Computed values

## V12AlGaN2 (R-3)
PBEsol results
E_form: -0.42 eV/atom

## In3GaAl4N6P2 (Cm)
r2SCAN results
E_form: -0.62 eV/atom

## cubic Na₆TeSeH₂ (Fm3̄m)
PBEsol results
E_form: -0.66 eV/atom

## Zr4Sn2CN (P-3m1)
r2SCAN results
E_form: -1.07 eV/atom

## orthorhombic LaAuCuPt (Cmc2₁)
TM results
remark: doubtful: it includes the strain energy of another functional's geometry
E_form: -0.53 eV/atom

## tetragonal Mg₂Zn₃S₅ (I4̄m2)
LDA results
remark: doubtful: it includes the strain energy of another functional's geometry
E_form: -1.12 eV/atom

## monoclinic K₂AuIBr₄ (C2/m)
vdW-DF-cx results
remark: doubtful: it includes the strain energy of another functional's geometry
E_form: -1.24 eV/atom

## orthorhombic V₃Al (Cmmm)
HSE06 results
remark: doubtful: it includes the strain energy of another functional's geometry
E_form: -0.14 eV/atom

## Ag2SiTe3 (Imm2)
PET-OMat-S (machine-learned potential) results
E_form: -0.07 eV/atom

## rhombohedral K₂Na₂HgAs₂ (R3̄m)
r2SCAN results
E_form: -0.52 eV/atom

## tetragonal W₂Cr (I4/mmm)
SevenNet-0 (machine-learned potential) results
E_form: -0.11 eV/atom

## tetragonal RhAu₈ (I4/mmm)
r2SCAN results
E_form: 0.05 eV/atom

## HfZr2MoC4 (R3m)
HSE06 results
remark: doubtful: it includes the strain energy of another functional's geometry
E_form: -0.75 eV/atom

## orthorhombic Cs₂Ca₂H₂ClF₃ (Fmmm)
MS0 results
E_form: -2.33 eV/atom

## trigonal ZrP₂O₆F₂ (P3̄m1), 2D sheet, 1 layer
SevenNet-l3i5+D3(BJ) (machine-learned potential) results
E_form: -2.69 eV/atom

## monoclinic CoMnS₃ (P2₁/m)
r2SCAN results
remark: doubtful
E_form: -0.68 eV/atom